Simulation summary

[B2GP-PLYP-D3(BJ)//ωB97X-D3(BJ)] gaseous HNiPr2, name: diisopropylamine: vertical ionisation energy (VIE) = 8.41 eV, adiabatic ionization energy = 7.70 eV
[PBE0-D3(BJ)//ωB97X-D3(BJ)] gaseous MgCl(NHtBu), name: (tert-butylamido)chloromagnesium (remark: not checked against measurements): vertical ionisation energy (VIE) = 7.95 eV, adiabatic ionization energy = 7.69 eV, adiabatic electron affinity (EA_a) = 0.74 eV, anion VDE = 1.45 eV
[B2GP-PLYP-D3(BJ)//ωB97X-D3(BJ)] gaseous MoCl3Br, name: bromotrichloromolybdenum (remark: not checked against measurements): vertical ionisation energy (VIE) = 8.52 eV, adiabatic ionization energy = 8.46 eV, VEA = 1.90 eV, adiabatic electron affinity (EA_a) = 2.65 eV, anion VDE = 3.34 eV
[PBE0-D3(BJ)//ωB97X-D3(BJ)] gaseous SnH3Cl, name: chlorotrihydridotin (remark: not checked against measurements): vertical ionisation energy (VIE) = 10.85 eV, adiabatic ionization energy = 10.49 eV, adiabatic electron affinity (EA_a) = 0.61 eV, anion VDE = 2.18 eV